Fe6 Ni1 Pt1 [Fm-3m], Pd_Ni, site fraction 1/4
functional: MACE-MPA-0 (machine-learned potential)
substitution energy E_sub: -0.15 eV

Si1 Sn1 [P3m1], Sb_Sn (next to 3 Si and 1 Sn), site fraction 1/12
functional: MACE-MPA-0 (machine-learned potential)
substitution energy E_sub: 0.18 eV

Nb2CP MAX phase, Sc_Nb, site fraction 1/16
functional: rev-vdW-DF2
remark: doubtful: it includes the strain energy of another functional's geometry
substitution energy E_sub: -0.93 eV

NiTe2 [C2/m], Co substituting for Ni, under -0.75% of biaxial strain in the (10-10) plane, 1 in 8
functional: MACE-MPA-0 (machine-learned potential)
remark: doubtful: it includes the strain energy of another functional's geometry
substitution energy E_sub: 0.07 eV

zinc-blende gallium phosphide, Sb_P, site fraction 1/27
functional: r²SCAN+rVV10
substitution energy E_sub: 1.21 eV

Si2CGe [Pmm2], Ga substituting for Si (next to 2 Ge and 2 Si), 1 in 16
functional: PBE
substitution energy E_sub: -0.18 eV

Al2 Ga3 P5 [Cm], Ge_P (site 4 of 5), site fraction 1/15
functional: PBE
substitution energy E_sub: 2.16 eV

Mn1 Ni1 O6 Ti2 [R3], Cu_Ni, site fraction 1/4
functional: r²SCAN+rVV10
remark: doubtful: it includes the strain energy of another functional's geometry
substitution energy E_sub: 1.28 eV

Ag1 Al1 [P2/m], Au_Ag (next to 10 Ag and 2 Al), site fraction 1/16
functional: PET-MAD-S 1.6 (machine-learned potential)
substitution energy E_sub: -0.31 eV

Ga2 In2 Se3 Te1 [P3m1], Cd_Ga (next to 1 In and 3 Se), site fraction 1/8
functional: vdW-DF-cx
remark: doubtful: it includes the strain energy of another functional's geometry
substitution energy E_sub: 0.43 eV

B4 Cr1 Fe1 [P-6m2], Co_Fe, site fraction 1/4
functional: PBEsol
substitution energy E_sub: 0.37 eV

Sc2In2GaN5 [Cm], O substituting for N (site 4 of 5), 1 in 15
functional: SevenNet-0 (machine-learned potential)
substitution energy E_sub: -2.35 eV

S3 Sb4 Te3 [P1], Bi_Te (site 3 of 3), site fraction 1/9
functional: r²SCAN+D3(BJ)
remark: doubtful: it includes the strain energy of another functional's geometry
substitution energy E_sub: 0.58 eV

tantalum [Im-3m], Fe_Ta, site fraction 1/32
functional: PBE
substitution energy E_sub: 0.01 eV

zinc-blende AlP [F-43m], S substituting for P, 1 in 16
functional: PW91
substitution energy E_sub: 0.37 eV

cotunnite-type calcium hydride [Pnma], La_Ca, site fraction 1/8
functional: PET-OMat-S (machine-learned potential)
substitution energy E_sub: 0.37 eV

C2 Ti1 Zr1 [R-3m], Na_Zr, site fraction 1/7
functional: PET-MAD-S 1.6 (machine-learned potential)
substitution energy E_sub: 6.59 eV

Hf1 Se4 Zr1 [P-3m1], Cl_Se (site 4 of 4), site fraction 1/24
functional: PBE+D3(BJ)
substitution energy E_sub: -0.48 eV

C49 zirconium disilicide, Ga_Si (next to 4 Si and 4 Zr), (001)-oriented, in-plane biaxial strain of +1.2%, 1 of 20 sites doped
functional: PET-OMAD-S (machine-learned potential)
substitution energy E_sub: 0.16 eV

zinc-blende boron antimonide, C_B, site fraction 1/27
functional: LDA
substitution energy E_sub: 2.62 eV

Ge1 Ni6 Pt2 Si3 [Pm], Al_Si (site 1 of 3), site fraction 1/6
functional: PET-OMAD-S (machine-learned potential)
substitution energy E_sub: -0.39 eV

Te4 Ti1 V1, Sb_Te (next to 1 Ti and 2 V) in a sheet, site fraction 1/24
functional: PBEsol
substitution energy E_sub: 0.92 eV

Co1 Ni3 Si8 [Pm-3m], Pt_Ni, site fraction 1/6
functional: MACE-MPA-0 (machine-learned potential)
substitution energy E_sub: 0.17 eV

AlB2-type yttrium diboride [P6/mmm], Hf_Y, site fraction 1/8
functional: SCAN
remark: doubtful: it includes the strain energy of another functional's geometry
substitution energy E_sub: -0.87 eV

hafnium ditelluride [P-3m1], Bi_Hf, site fraction 1/9
functional: vdW-DF2
remark: doubtful: it includes the strain energy of another functional's geometry
substitution energy E_sub: 1.85 eV

MoN [P63/mmc], Ti substituting for Mo (site 1 of 2), 1 in 16
functional: PBEsol
remark: doubtful: it includes the strain energy of another functional's geometry
substitution energy E_sub: -3.17 eV

Mo3 S6 Se2 W1 [Pmm2], Bi_Se, site fraction 1/4
functional: PBE+D3(BJ)
substitution energy E_sub: 2.09 eV

beta-indium monoselenide, As_Se, site fraction 1/16
functional: PBE+D3(BJ)
substitution energy E_sub: 1.60 eV

face-centered cubic aluminum, Ga_Al, site fraction 1/27
functional: MACE-MPA-0 (machine-learned potential)
substitution energy E_sub: 0.06 eV

Cu2O [Pn-3m], Cl substituting for O, 1 in 8
functional: PBE
remark: doubtful
substitution energy E_sub: 2.59 eV

Mo1 S2 Te2 Ti1 [P-6m2], N_S, site fraction 1/8
functional: rev-vdW-DF2
substitution energy E_sub: 1.71 eV

SnGe2N4 [Imma], Si substituting for N (next to 3 Ge and 1 Sn), 1 in 16
functional: r2SCAN
remark: doubtful: it includes the strain energy of another functional's geometry
substitution energy E_sub: 2.47 eV